Simulation summary

When a neutral As vacancy in In2PAs (space group P3m1) (36-atom cell) is calculated with DFT (r2SCAN) (remark: doubtful), the total spin magnetic moment of the cell is 0.247 μB and the highest spin magnetic moment among all atomic sites is 0.022 μB.